DFT results

Task: estimate the RPBE//rev-vdW-DF2 result for CH3CHOH adsorbed on CO-precovered Mo(110) with 10.7 CO per nm² (1.12 nm² cell) (remark: the same calculation in rev-vdW-DF2 missed its lab check on clean surfaces; includes a transfer of charge that depends on the cell, and is probably overstated; it binds differently on the clean surface).
Answer: E_ads − E_ads(clean surface), positive if weaker 0.58 eV

Task: estimate the optB88-vdW//rev-vdW-DF2 result for atomic O adsorbed on Ru(0001) precovered with 1.3 cod per nm² (1.59 nm² cell, cod: 1,5-cyclooctadiene) (remark: the same calculation in rev-vdW-DF2 missed its lab check on clean surfaces; the clean surface's cell may differ in width).
Answer: E_ads − E_ads(clean surface), positive if weaker -0.04 eV